With DFT-LDA, we obtain for orthorhombic MgSe₂ in Pnnm an atomic volume of 22.1 Å³ per atom.

Calculations on tetragonal VAgBaNaSe₄ in I4̄ with r²SCAN yield an average DOS within approximately ±0.2 eV of the Fermi level of 0.444 states/eV per atom, a degree of spin polarisation around EF of 99.35 % and a maximum atom-resolved spin moment of 1.230 μ_B.

Calculations on NiSi2 in Fm-3m (+1% biaxial strain in the (001) plane) with MACE-MPA-0 (machine-learned potential) (remark: without LO-TO splitting) yield an ω_max(Γ) of 277 cm-1.

With GGA-PBEsol, we obtain for orthorhombic MnNbTa in Imma a heat of formation of -0.01 eV per atom.